DFT results

Compound	Space group	Theory	Optical dielectric constant calculated with r2SCAN
kesterite Ag2ZnGeS4	I-4	DFT-r2SCAN	6.39
Sr<sub>2</sub>OCl<sub>2</sub>	Ibam, no. 72	DFT-r2SCAN	2.94
ErSF	P4/nmm	DFT-r2SCAN	5.37
Al4TiO8	C2/m	DFT-r2SCAN	3.48
Hf<sub>3</sub>SnO<sub>8</sub>	P2, no. 3	DFT-r2SCAN	4.31
Sr<sub>3</sub>Al<sub>2</sub>As<sub>4</sub>	C2/c, no. 15	DFT-r2SCAN	7.98
Zn<sub>2</sub>In<sub>2</sub>O<sub>5</sub>	R3m, no. 160	DFT-r2SCAN	4.44
bismuth platinate pyrochlore	-	DFT-r2SCAN	8.46
Bi2GeO5	Cmc21	DFT-r2SCAN	4.90
La<sub>3</sub>SbO<sub>7</sub>	Cmcm, no. 63	DFT-r2SCAN	4.17
LaSBr	Pbca	DFT-r2SCAN	4.88
Be<sub>2</sub>Si<sub>2</sub>AsP<sub>3</sub>	C2, no. 5	DFT-r2SCAN	8.93